Computed values

* W2S3Te (Pmn21, orthorhombic): PBE+D3(BJ) (remark: doubtful) electron effective mass 0.53 electron masses